the Si-terminated HfSi(210) slab with SiCl<sub>4</sub> adsorbed (bulk axes b < c < a) was studied in rev-vdW-DF2, where its shortest bond from adsorbate Cl to surface Hf equals 2.79 Å and its longest Cl-Si bond length within the adsorbate equals 2.09 Å.
HfCl<sub>4</sub> on hydroxylated monoclinic HfO<sub>2</sub>(001) with 7.6 bridging OH per nm² (coverage 0.95 per nm², intact) was studied in r2SCAN+rVV10 (remark: partly dissociated, with a bond stretched by over 18%), where its shortest bond from adsorbate Cl to surface Hf equals 2.62 Å, its shortest bond from adsorbate Hf to surface O equals 2.05 Å, its shortest hydrogen bond (O-H···Cl, from the surface's H to the acceptor) equals 2.45 Å and its largest change in Hf-Cl bond length on adsorption equals 0.433 Å.